At the HSE level, As vacancy in β-As2Te3 in R-3m shows a (+/3−) defect level above the top of the valence band of 0.25 eV and a (+/3−) defect level below the bottom of the conduction band of 0.27 eV.

According to r²SCAN, the (111) face of laurite (RuS₂) (terminated by 3 S over S) has a surface energy γ of 1.80 J m⁻².